Simulation summary

According to hybrid DFT (HSE06), MnSbO$_{4}$ (space group No. 65) has a calculated band gap of 3.39 eV.